First-principles data

LuTaO4 (I-4m2) / WC / enthalpy of formation -3.21 eV per atom